| Compound | Space group | System | Theory | Remark | Formation energy [eV per atom] | measured |
|---|---|---|---|---|---|---|
| CoCuGe₂Hf₂ | R3m | - | DFT-PBEsol | - | -0.58 | - |
| NbO₈Ti₂Zr | C222 | - | DFT-PBE | - | -3.02 | - |
| Mg₂O₅Zn₃ | Cm | - | DFT (LDA) | - | -2.07 | - |
| Hg₂S₃SeZn₂ | Pmm2 | - | PBEsol+D3(BJ) | doubtful: it includes the strain energy of another functional's geometry | -0.47 | - |
| OPb | Pmn2₁ | - | SevenNet-l3i5 (machine-learned potential) | doubtful: it includes the strain energy of another functional's geometry | -1.07 | OPb (litharge (red), P4/nmm): formation enthalpy = -219 kJ/mol (298.15 K) |
| SSb₄Se₅ | - | 2D sheet | DFT-r2SCAN | doubtful: it includes the strain energy of another functional's geometry | -0.25 | - |
| GaPO4 | C2221 | - | MACE-MPA-0 (machine-learned potential) | - | -2.31 | GaPO4 (trigonal, P3121): formation enthalpy = -1413 kJ/mol |
| O₈PbSiZr₂ | I-4m2 | - | MACE-MPA-0+D3(BJ) (machine-learned potential) | - | -2.66 | - |
| alpha-Ga₂O₃ | R-3c | - | DFT-PBE | doubtful: it includes the strain energy of another functional's geometry | -1.78 | Ga2O3 (C2/m): formation enthalpy = -1080 kJ/mol (298 K) |
| B₂GaP₃ | Cmc2₁ | - | MACE-MPA-0 (machine-learned potential) | - | -0.21 | - |
| GaO₆Sc₃ | R3 | - | DFT-PBE | doubtful: it includes the strain energy of another functional's geometry | -3.02 | - |
| CdMg₂S₂Se₂Zn | Cmm2 | - | DFT-PBEsol | - | -0.97 | - |
| CoScSn | Fmmm | - | DFT-PBE | - | -0.27 | - |
| AlAs₂Ga₁₀InP₁₀ | P1 | - | PET-MAD-S 1.6 (machine-learned potential) | - | -0.35 | - |
| Cd2Al4Se3S5 | Cm | - | PBE+D3(BJ) | doubtful: it includes the strain energy of another functional's geometry | -0.97 | - |
| Cd₅SSe₅Zn | Cm | - | RPBE | - | -0.64 | - |
| MgN₄Si₂Zn | Pc | - | DFT-PBEsol | - | -1.13 | - |
| Fe₆IrNi₃Ru₂ | Cmmm | - | SevenNet-l3i5 (machine-learned potential) | - | -0.02 | - |
| AlAs₂Ga₂P | Imm2 | - | DFT-PBEsol | doubtful: it includes the strain energy of another functional's geometry | -0.37 | - |
| Al₂GaInO₆ | Cm | - | DFT-PBE | - | -2.26 | - |
| Al₃Ga₂P₅ | Cm | - | DFT-PBEsol | - | -0.50 | - |
| Al₃O₆Y | R3 | - | r²SCAN+rVV10 | - | -3.43 | - |
| Al₂S₄Sr | Cccm | - | DFT-PBE | - | -1.47 | - |
| orthorhombic Ge₂Mo | - | - | DFT-PBEsol | - | -0.24 | - |
| Se₆TaTi₂ | C2/m | - | rev-vdW-DF2 | doubtful: it includes the strain energy of another functional's geometry | -1.05 | - |
| chlorargyrite (AgCl) | - | - | DFT-PBEsol | - | -0.51 | formation enthalpy = -127 kJ/mol (cubic, 293 K) |
| BiNaP₂Se₆ | P2₁ | - | optB88-vdW | doubtful: it includes the strain energy of another functional's geometry | -0.37 | - |
| GeSb₄Se₈Sn | C2/m | - | rVV10 | - | -0.29 | - |
| B₂C₁₄CsRb | Imm2 | - | PW91 | doubtful: it includes the strain energy of another functional's geometry | -0.22 | - |
| CTi₂Zr | P6₃/mmc | - | PET-OMAD-S (machine-learned potential) | - | -0.51 | - |
| Cd₂HgTe₃ | Pm | - | PBEsol+D3 | - | -0.20 | - |
| YInGa2Al4O12 | R3 | - | AM05 | doubtful: it includes the strain energy of another functional's geometry | -2.47 | - |